compound & symmetry & case & functional & remark & E_form [eV] \\
\hline
rhombohedral ordered Al0.5In0.5N & No. 166 & neutral In on the Al site (In_Al), relative to the pure elements, supercell of 28 atoms & PET-OMat-S (machine-learned potential) & - & 3.30 \\
Hf3ZrO8 & Pmm2 & neutral O vacancy (site 1 of 6), 24-atom cell, from the pure elements & DFT-r2SCAN & doubtful & 6.48 \\